Simulation summary

Task: estimate the PBEsol on HSE06 geometries result for a silicon self-interstitial (Si<sub>i</sub>) in beta-trisilicon tetranitride (charge +3, spin 1/2, about Cs symmetry, nucleus: Si with 4 N at 1.64 to 1.81 Å and 2 Si at 2.44 to 2.46 Å, part of the defect, 2.46 Å from the atom with the most spin) (remark: the isotropic part lacks core polarization).
Answer: isotropic ²⁹Si hyperfine coupling a -5.86 MHz and axial ²⁹Si hyperfine coupling b (A∥ = a + 2b) 0.27 MHz

Task: estimate the r2SCAN with spin–orbit coupling result for WAl<sub>4</sub> [Cm] (structure optimized with r2SCAN, axes chosen so that b > a > c).
Answer: product ρλ of resistivity and mean free path (constant mean free path, from the conductivity's mean over directions) 35.4 ×10⁻¹⁶ Ω m²

Q: What does RPBE give for Zn diffusion along the Σ5 (210)[001] symmetric tilt grain boundary in fcc Cu (remark: the same calculation in r2SCAN missed its lab check)?
A: The activation energy including any defect formation (along [1-20]) is 0.71 eV.

Q: What does B3LYP-D4/C-PCM with no outer waters give for [La(OH)(H<sub>2</sub>O)<sub>7</sub>]²⁺ in aqueous solution (dodecahedral ligand environment, total spin 0)?
A: The O-H bond length of the most positive H is 0.970 Å, the zero-point energy is 459.0 kJ/mol and the coordination number of La is 8.

Task: estimate the ωB97M-V/SMD//B3LYP-D4 with no outer waters result for aqueous [Ni(C2H3O2)(H2O)5]⁺ (octahedral, triplet, ligand bound by 1 carboxyl O; ligand, in any protonation state: acetate).
Answer: HOMO energy -10.200 eV, LUMO energy (may be a diffuse state) 0.502 eV, continuum solvation energy -318.7 kJ/mol and dipole moment (about the center of mass) 8.25 D

Task: estimate the DFT (r2SCAN) result for diffusion of interstitial hydrogen in monoclinic hafnium(IV) oxide (path: the lowest for long-range travel within one plane, charge +1) (remark: a rival form or path lies close; not checked against measurements).
Answer: migration volume (positive if pressure raises the barrier) 1.2 Å³, slope of the migration barrier with tensile biaxial strain in the (001) plane -3 meV/% and slope of the migration barrier with tensile strain under uniaxial stress along [100] 4 meV/%

Q: What does rev-vdW-DF2 give for surface decomposition of H<sub>2</sub>O* to OH* + H* on the Si termination of TaSi<sub>2</sub>(10-12) (remark: the surface itself rearranges)?
A: The O-H distance in the transition state (breaking bond) is 1.22 Å, the magnitude of the transition state's imaginary frequency (rigid slab) is 1115 cm-1, the net Bader charge on the adsorbate in the transition state is -0.35 e and the zero-point correction to the forward barrier is -0.16 eV.

Q: What does ωB97M-V//ωB97X-D3(BJ) give for the gas-phase dissociation CF3CH=CF2 → CF3CHCF + F (parent molecule: 1,1,3,3,3-pentafluoropropene) (remark: not checked against measurements)?
A: The bond dissociation energy at 0 K is 5.55 eV.

Q: What does r2SCAN+rVV10//rev-vdW-DF2 give for CHOH adsorbed on Ru(0001) precovered with 9.8 CO per nm² (1.02 nm² cell) (remark: the same calculation in rev-vdW-DF2 missed its lab check on clean surfaces)?
A: The formation energy (against CH4(g), H2O(g) and H2(g)) is 0.97 eV.

Q: What does PBE0-D3(BJ)/SMD//B3LYP-D4 give for the aqueous cleavage of the Si-O bond of Si(C2H5)(OH)2-OSiH3 (a cluster model of a low-k film or a silane's monolayer) by water (helped by H3PO4) (1 M etchant, 3 more waters treated explicitly, associative channel) (remark: this method missed its lab check)?
A: The Gibbs energy barrier at 25 °C (largest rise from the reactants or any minimum reached first) is 95.1 kJ/mol and the log10 of the Eyring rate per bond in s⁻¹ (25 °C, 1 mol/L of etchant) is -3.9.

Task: estimate the DFT (r2SCAN) result for the Si adatom on Rh/Si-terminated MnP-type RhSi(010) (ideal cut) (remark: not checked against measurements).
Answer: effective formation energy (against the bulk, stoichiometric crystal at 300 °C) 0.35 eV

Task: estimate the PBE0-D3(BJ)/SMD//B3LYP-D4 result for aqueous-phase scission of the germanium–oxygen bond in GeCl(OH)<sub>2</sub>-OGeH<sub>3</sub> (a molecular model for GeO<sub>2</sub>) by H<sub>2</sub>O<sub>2</sub> (whose oxygen–oxygen bond stays intact) (1 M etchant, 3 more waters treated explicitly, associative channel) (remark: this method missed its lab check; the change with temperature is unreliable).
Answer: log10 of the Eyring rate per bond in s⁻¹ (80 °C, 1 mol/L of etchant) 3.7

Task: estimate the harmonic transition-state theory on r2SCAN+rVV10//rev-vdW-DF2 result for scission of SiCl<sub>2</sub>I<sub>2</sub>* into SiCl<sub>2</sub>I* and I* on the (100) face of the δ phase of Ni<sub>2</sub>Si terminated by Ni (axes b < a < c) (remark: the same calculation in rev-vdW-DF2 missed its lab check on barriers; a bond is so stretched that an adsorbate may be little more than its pieces; the barrier may be too low, as DFT didn't follow the whole path).
Answer: log10 of the backward rate constant in s⁻¹ (300 °C, per site at unit coverages) -8.4

Task: estimate the r2SCAN-D4/SMD//B3LYP-D4 result for the process Si(OH)<sub>2</sub>(CH<sub>3</sub>)(OSiH<sub>3</sub>) + NH<sub>3</sub> → Si(OH)<sub>2</sub>(CH<sub>3</sub>)(NH<sub>2</sub>) + SiH<sub>3</sub>(OH) in the aqueous phase (pure water as a continuum only, non-dissociated solutes at 1 mol/L) (remark: checked against only a few measurements).
Answer: Gibbs energy of reaction at 25 °C 56.3 kJ/mol

Q: What does ωB97M-V//ωB97X-D3(BJ) give for gaseous HfCl3I (name: trichloroiodohafnium)?
A: The change in the cation's energy on relaxing from the neutral's geometry is -0.41 eV and the change in the anion's energy on relaxing from the neutral's geometry is -0.53 eV.

Task: estimate the HSE06 on r2SCAN geometries result for an O atom (bonded to 4 In at 2.06 to 2.41 Å) in In<sub>2</sub>O<sub>3</sub> (amorphous) (defect-free, melt-quenched sample 1) (remark: such values missed their lab check; a learned potential made the glass).
Answer: quadrupole coupling C_Q of ¹⁷O -1.92 MHz

Q: What does RPBE on rescaled rev-vdW-DF2 geometries give for interstitial O in the subsurface of Ni/Si-terminated NiSi(111) (axes b < a < c, the most weakly bound atom of an adsorbed layer of 10.4 O atoms/nm² (8 per cell), with the others left on the surface, most stable site up to 2.15 Å deep) (remark: the same calculation in rev-vdW-DF2 missed its lab check on pure metals; the layer reconstructs the surface, and other reconstructions may be lower; metastable, as a structure with another adatom moved lies lower)?
A: The energy relative to O on the surface is 0.64 eV.

Task: estimate the DD-r2SCAN result for a vacancy of Sn next to interstitial H in rutile SnO2 [P42/mnm] (in its lowest form at each charge) (remark: the supercell may bias an open shell's anisotropy; not checked against measurements).
Answer: lowest principal value of the elastic dipole (positive if it expands the crystal) (charge -2, Fermi level at the valence band top) 1.8 eV, middle principal value of the elastic dipole (positive if it expands the crystal) (charge -2, Fermi level at the valence band top) 6.7 eV and highest principal value of the elastic dipole (positive if it expands the crystal) (charge -2, Fermi level at the valence band top) 16.0 eV

Q: What does RPBE + harmonic transition-state theory on rescaled rev-vdW-DF2 geometries and vibrations give for nitrogen in-diffusion at Rh(100) (1.7 N nm⁻², initial state: lowest-energy site ≤ 2.15 Å deep, final state: lowest-energy site 2.15–4.3 Å deep)?
A: The log10 of the rate constant in s⁻¹ (200 °C) is -6.6, the log10 of the rate constant in s⁻¹ (300 °C) is -3.2 and the log10 of the rate constant in s⁻¹ (400 °C) is -0.8.

Q: What does rev-vdW-DF2//r2SCAN+rVV10 give for bis(cyclopentadienyl)dimethylhafnium adsorbed on a full inhibitor layer of trimethoxy(propyl)silane (bound by Si(nPr)(OMe)3 + H* → SiC5H13O2* + CH4O; 2.8 per nm²), less one molecule per cell, on amorphous SiO<sub>2</sub> surface bearing 4.1 OH groups per nm² (supercell area of 1.45 nm²) (remark: not checked against measurements; one patch of a glass that a learned potential made; the slab has a lower form)?
A: The molecular adsorption energy (negative if bound) is -0.72 eV.

Q: What does r2SCAN on r2SCAN+rVV10 geometries give for a C atom (in CH3; bonded to 3 H, and to 3 Mo of the surface) of reacted SiMe3(NMe2) (split into C4H12NSi (on Mo) and CH3 (on Mo)) on clean (110) surface of molybdenum (surface concentration Γ = 0.89 nm⁻²) (remark: other products may be lower)?
A: The Bader charge of C (ground state) is -0.61 e, the Bader charge of C (with the core hole, counting its charge) is -1.29 e and the adsorbate's gain of Bader electrons with the core hole (which overstates the charge transfer) is 0.65.

Task: estimate the hybrid DFT (HSE06) result for defect complex of W_In and H near the interface of amorphous Al<sub>2</sub>O<sub>3</sub> on amorphous In<sub>3</sub>GaZn<sub>2</sub>O<sub>8</sub> (z = 2.5 Å into amorphous In<sub>3</sub>GaZn<sub>2</sub>O<sub>8</sub>, with z = 0 at interface 1) (remark: one site in one model; one charge is only metastable; the glass itself may hold the carrier; includes a wider rearrangement of the stack; its depth differs with its charge; this method missed its lab check).
Answer: transition level above valence band of amorphous In3GaZn2O8 (+4/+2) 2.75 eV

Task: estimate the r2SCAN+rVV10 result for a supported Au_2 cluster on a single layer of WSe<sub>2</sub> (non-reacted adsorption configuration) (remark: this method missed its lab check).
Answer: energy of the heaped or upright form less the flat-lying form -0.35 eV

Q: What does transition-state theory on ωB97M-V//r2SCAN+rVV10 give for the reaction O-H* + Ru(tmm)(CO)3 → O-Ru(CO)3(tmm·H)* (Ru(tmm)(CO)3 = tricarbonyl(trimethylenemethane)ruthenium) at a full inhibitor layer of bis(dimethylamino)dimethylsilane (bound by SiMe2(NMe2)2 + H* → SiC4H12N* + C2H7N; 1.8 per nm²) on amorphous Al<sub>2</sub>O<sub>3</sub> surface bearing 7.2 OH groups per nm² (lateral cell area 1.11 nm², under 10 Pa of gas) (remark: not checked against measurements; an unconfirmed saddle; one patch of a glass that a learned potential made; the product can fall back, so it assumes a further step that takes 1 s; the slab has a lower form; with estimated vibrations)?
A: The log10 of the net rate per site in s⁻¹, ignoring competing reactions (150 °C) is -21.2, the log10 of the net rate per site in s⁻¹, ignoring competing reactions (250 °C) is -19.9 and the log10 of the net rate per site in s⁻¹, ignoring competing reactions (350 °C) is -18.9.

Task: estimate the ωB97M-V//ωB97X-D3(BJ) result for the dissociative (e,2e) reaction of gas-phase TaCl<sub>2</sub> leading to neutral TaCl and the Cl⁺ ion (remark: not checked against measurements; includes a large, rough spin-orbit shift; a ground state's spin is unsure).
Answer: thermochemical threshold energy at 0 K 17.90 eV

Q: What does DLPNO-CCSD(T)/CBS//B3LYP-D4 plus ωB97M-V/SMD solvation give for the aqueous cleavage of the Si-O bond of Si(OH)2F-OH by F⁻ (3 further explicit waters, etchant at 1 mol/L, an alternative to the lowest path found, associative path) (remark: this method missed its lab check)?
A: The Gibbs energy barrier at 25 °C (largest rise from the reactants or any minimum reached first) is 84.0 kJ/mol.

Task: estimate the HSE06 on r2SCAN geometries result for an O atom (bonded to 4 Ga; 3.60 Å from the defect) at an O vacancy holding one H (charge -1; as H on metal; the missing O was bonded to 3 Ga; nearest metals Ga at 1.8 Å, Ga at 2.2 Å, Ga at 2.4 Å, Ga at 2.8 Å and Zn at 3.2 Å) in a-InGaZnO (In:Ga:Zn = 1:4:1) (remark: such values missed their lab check; a learned potential made the glass; it may ionize in a larger cell; metals trap two of the electrons, and in HSE06 such forms are almost never as stable as charge +1).
Answer: quadrupole coupling C_Q of ¹⁷O 2.82 MHz

Task: estimate the DFT-PBEsol result for polar orthorhombic (Pca21) Hf<sub>0.5</sub>Zr<sub>0.5</sub>O<sub>2</sub> with Sr on 3.12% of the cation sites and compensating vacancies on 1.56% of the O sites ((001) film, -3% biaxial strain, Zr<sub>16</sub>Hf<sub>15</sub>SrO<sub>63</sub> SQS cell, single domain, axis 1 = long axis, axis 3 ∥ P (fluorite reference)) (remark: not checked against measurements).
Answer: elastic constant C11 440 GPa, elastic constant C22 359 GPa, elastic constant C33 399 GPa, elastic constant C23 148 GPa, elastic constant C13 147 GPa and elastic constant C12 205 GPa

Q: What does HSE06 (relaxed in HSE06) + transition-state theory with r2SCAN prefactors give for V_O defect in amorphous In-Zn oxide, In/Zn = 5/1 (structure 6, 174 atoms per cell) (remark: a learned potential made the glass; not checked against measurements)?
A: The activation energy of the defect's diffusivity (charge +2, 100 to 400 °C) is 1.26 eV and the log10 of the diffusivity's Arrhenius prefactor in cm²/s (charge +2, 100 to 400 °C) is -0.9.

Q: What does hybrid DFT (HSE06) give for NbPtSi [Pnma] (r²SCAN meta-GGA geometry, axes labelled c, a, b from longest to shortest)?
A: The ballistic conductance per area (across the (001) plane) is 0.385 ×10¹⁵ S/m², the ballistic conductance per area (across the (100) plane) is 0.307 ×10¹⁵ S/m², the ballistic conductance per area (across the (010) plane) is 0.409 ×10¹⁵ S/m², the ballistic conductance per area (across the (110) plane) is 0.377 ×10¹⁵ S/m², the ballistic conductance per area (across the (101) plane) is 0.343 ×10¹⁵ S/m² and the ballistic conductance per area (across the (011) plane) is 0.386 ×10¹⁵ S/m².

Task: estimate the PBEsol + non-self-consistent spin-orbit coupling on rescaled r2SCAN geometries result for an isolated 0.46 nm thick (100) slab of ZrN (zirconium(III) nitride) [Fm-3m] (2 ML, T = 300 K, I ∥ [001]) (remark: not checked against measurements).
Answer: ballistic conductance per width 7.34 G₀/nm, ballistic conductance per cross-sectional area 1.25 ×10¹⁵ S/m², ratio to the bulk's ballistic conductance per area 1.19 and ratio to the bulk's conductivity (at the same constant relaxation time) 0.922

Q: What does DFT (r2SCAN) give for an O atom (bonded to 1 In and 3 Zn; 3.89 Å from the defect) at interstitial H (charge +1; as a hydroxyl; nearest metals Zn at 2.5 Å, In at 2.6 Å, Ga at 2.7 Å, In at 2.8 Å and Zn at 2.9 Å) in a-InGaZnO (In:Ga:Zn = 1:1:4) (remark: not checked against measurements; a learned potential made the glass; without the cell's charged background, about 0.2 eV higher per unit of positive charge; with the core hole its sign may differ)?
A: The initial-state O 1s binding-energy shift (relative to its element's mean in the defect-free film) is -0.17 eV and the initial-state O 1s binding-energy shift (relative to the same atom without the defect) is -0.02 eV.